Calculated properties

According to detailed balance with unit sticking on optB88-vdW//rev-vdW-DF2, HI adsorbed on Si-terminated hexagonal MoSi2(10-11) (remark: the same calculation in rev-vdW-DF2 missed its lab check on binding energies; some starts fell apart, so it may be short-lived) has a log10 of the desorption rate constant in s⁻¹ (200 °C) of 11.0, a log10 of the desorption rate constant in s⁻¹ (300 °C) of 11.6 and a log10 of the desorption rate constant in s⁻¹ (400 °C) of 11.9.
According to detailed balance with unit sticking on optB88-vdW//rev-vdW-DF2, Ni/Si-terminated NiSi(111) with adsorbed CH$_3$F (remark: the same calculation in rev-vdW-DF2 missed its lab check on binding energies) has a log10 of the desorption rate constant in s⁻¹ (200 °C) of 11.5, a log10 of the desorption rate constant in s⁻¹ (300 °C) of 11.8 and a log10 of the desorption rate constant in s⁻¹ (400 °C) of 12.0.